Calculated properties

Task: estimate the r²SCAN+rVV10 result for SrIr [P63/mmc].
Answer: mean net atomic charge of Sr from Bader analysis 1.03 e and mean net atomic charge of Ir from Bader analysis -1.03 e

Task: estimate the r2SCAN result for rhombohedral titanium tungsten carbide (TiWC2) [R-3m].
Answer: mean net atomic charge of Ti from Bader analysis 1.79 e, mean net atomic charge of W from Bader analysis 1.72 e and mean net atomic charge of C from Bader analysis -1.76 e